Calculated properties

1. regular C-C bond with added F near the interface of SiO2 on the polar faces of 4H-SiC (model 4), 1.1 Å into the 4H-SiC from interface 1, the Si face, (0001), of 4H-SiC against SiO2: TASK (remark: one site in one model; a metastable level in HSE06; the passivant doesn't stay bonded at the defect; the defect moves or rebonds away from this site; the same calculation in HSE06 missed its lab check) Fermi level above the 4H-SiC VBM at which charge states +1 and 0 have equal formation energy 1.21 eV, Fermi level above the 4H-SiC VBM at which charge states 0 and -1 have equal formation energy 0.90 eV